Calculated properties

crystal; symmetry; system; method; result
MgMnSi; P4/nmm; +2.4% uniaxial strain along [001], other dimensions held; LDA; magnetic moment 0.63 μB/atom
B1-MoN; Fm3̄m, No. 225; -; HSE06; "density of states within about 0.2 eV of the Fermi level 0.675 states/eV per atom; mean Fermi velocity 7.688 10⁵ m/s"